Crystal, Symmetry, Theory, Result
monoclinic Ca₄Ni₃PtGa₂, "Cm, monoclinic", PET-OMat-S (machine-learned potential), volume 20 Å³/atom
rhombohedral CaHgBr₂, "R3̄m, rhombohedral", PBEsol, bulk modulus 8 GPa